Simulation summary

crystal  space group  method  remark  result
AlBO5V2  Pbam  r²SCAN+U  -  maximum local magnetic moment 2.15 μ_B; saturation magnetic polarisation Js 0.00 T; energy of the lowest non-ferromagnetic order relative to the ferromagnetic state -228 meV per magnetic atom
Ba7InV16O40(SeO3)8  Pmn21  DFT-r2SCAN  the magnetic order is undecided  maximum local magnetic moment 0.59 μ_B; saturation magnetic polarisation Js 0.01 T; spin polarization ratio at the Fermi energy (absolute value) 79 %
BeCo5Ga4  P4/mmm  DFT-r2SCAN  -  maximum local magnetic moment 0.78 μ_B; saturation magnetic polarisation Js 0.00 T; spin polarization ratio at the Fermi energy (absolute value) 0.00 %
Fe2MoO12W2  Pbcn  r²SCANh  -  maximum local magnetic moment 4.03 μ_B; saturation magnetic polarisation Js 0.00 T; energy of the lowest non-ferromagnetic order relative to the ferromagnetic state -9 meV per magnetic atom
B2Co5Si  I4/mcm  DFT-r2SCAN  the magnetic order is undecided  maximum local magnetic moment 1.25 μ_B; saturation magnetic polarisation Js 0.86 T; spin polarization ratio at the Fermi energy (absolute value) 3 %; energy of the lowest non-ferromagnetic order relative to the ferromagnetic state 2 meV per magnetic atom
Co3Mn4O14  R3  r²SCAN+U+rVV10  the magnetic order is undecided  maximum local magnetic moment 2.67 μ_B; saturation magnetic polarisation Js 0.71 T; energy of the lowest non-ferromagnetic order relative to the ferromagnetic state 0.0 meV per magnetic atom
CoO4Os  C2/m  DFT-HSE06  -  maximum local magnetic moment 2.57 μ_B; saturation magnetic polarisation Js 0.00 T; energy of the lowest non-ferromagnetic order relative to the ferromagnetic state -21 meV per magnetic atom
AuBa5O66Ta24  C2  DFT-r2SCAN  the magnetic order is undecided  maximum local magnetic moment 0.40 μ_B; saturation magnetic polarisation Js 0.01 T
Al3CuO10Si2  Pca2_1  DFT-r2SCAN  -  maximum local magnetic moment 1.08 μ_B; saturation magnetic polarisation Js 0.00 T; energy of the lowest non-ferromagnetic order relative to the ferromagnetic state -25 meV per magnetic atom
CoPt2  C2/m  DFT-r2SCAN  the magnetic order is undecided  maximum local magnetic moment 2.21 μ_B; saturation magnetic polarisation Js 0.74 T; spin polarization ratio at the Fermi energy (absolute value) 46 %; energy of the lowest non-ferromagnetic order relative to the ferromagnetic state 0.0 meV per magnetic atom
MnRhB2  P21/c  DFT-r2SCAN  -  maximum local magnetic moment 2.76 μ_B; saturation magnetic polarisation Js 0.93 T; spin polarization ratio at the Fermi energy (absolute value) 23 %; energy of the lowest non-ferromagnetic order relative to the ferromagnetic state 5 meV per magnetic atom
As8B7FeO32  I-4  r²SCAN+U  the magnetic order is undecided  maximum local magnetic moment 3.80 μ_B; saturation magnetic polarisation Js 0.10 T; energy of the lowest non-ferromagnetic order relative to the ferromagnetic state 0.0 meV per magnetic atom
CoFeGaNi  F-43m  DFT-r2SCAN  -  maximum local magnetic moment 3.14 μ_B; saturation magnetic polarisation Js 1.34 T; spin polarization ratio at the Fermi energy (absolute value) 37 %; energy of the lowest non-ferromagnetic order relative to the ferromagnetic state 95 meV per magnetic atom
LiMg14Ni4O20Tc  P2/m  r²SCAN+U  -  maximum local magnetic moment 1.65 μ_B; saturation magnetic polarisation Js 0.03 T; energy of the lowest non-ferromagnetic order relative to the ferromagnetic state -89 meV per magnetic atom
Co2H2Ni13O32Zn15  Cm  r²SCAN+U  -  maximum local magnetic moment 1.69 μ_B; saturation magnetic polarisation Js 0.04 T; energy of the lowest non-ferromagnetic order relative to the ferromagnetic state -6 meV per magnetic atom
PdPt5  Cmmm  DFT-r2SCAN  -  maximum local magnetic moment 0.20 μ_B; saturation magnetic polarisation Js 0.13 T; spin polarization ratio at the Fermi energy (absolute value) 16 %